Calculated properties

Formula  Symmetry  Functional  Remark  net magnetization [μB per atom]
erbium indium telluride (ErInTe₂)  R-3m  DFT (r2SCAN)  4f moments left out  0.00
BaSiTeO₆  P312  DFT (r2SCAN)  -  0.00
Ta2Nb6W  P-1  DFT (r2SCAN)  -  0.00
Cu4Al4(TeO4)(SO4)7  Cm  r²SCANh  -  0.00